Simulation summary

Task: estimate the r2SCAN meta-GGA result for the bismuth gallium oxide Bi$_{3}$Ga$_{5}$O$_{12}$ in Ia$\bar{3}$d, cubic (face: (1 0 0)).
Answer: surface energy of the lowest termination of (100) 0.76 J/m²

Task: estimate the r2SCAN+rVV10 result for 3C-SiC in F$\bar{4}$3m, cubic (face: (1 0 0)).
Answer: surface energy of the lowest termination of (100) 3.42 J/m²

Q: What does r2SCAN+rVV10 give for Th3P4-type Th$_{3}$As$_{4}$ (face: (1 0 0))?
A: The surface energy of the lowest termination of (100) is 1.19 J/m².

Task: estimate the r2SCAN meta-GGA result for CaIr intermetallic in P6$_{3}$/mmc, hexagonal (face: (1 0 0)).
Answer: surface energy of the lowest termination of (100) 0.55 J/m² and work function of the lowest termination of (100) 3.01 eV